Calculated properties

Crystal  Space group  Case  Method  Remark  Result
cubic Ti$_2$MoCo  Fm$\bar{3}$m  -  MS0  -  electronic DOS in a window of about ±0.4 eV centered on the Fermi energy 0.744 states/eV per atom
hexagonal La$_3$NiInS$_7$  P6$_3$  substitutional Cl impurity at the S site (Cl$_\text{S}$) (site 1 of 3), 1 in 14  r²SCAN+rVV10  not the ground state; doubtful: the run may have ended in a false, metastable or unconverged electronic or spin state  energy of substitution 0.2 eV